Calculated properties

crystal; symmetry; theory; Reuss lower bound on the bulk modulus at T = 300 K from GGA-PBEsol [GPa]; measured
ZrSiO4; I41/amd; PBEsol, Reuss's bound at 300 K; 211.4; bulk modulus 227 GPa (zircon, single crystal, linear P-V fit, static compression XRD)
D019 Ni3In; -; PBEsol, Reuss's bound at 300 K; 164.6; -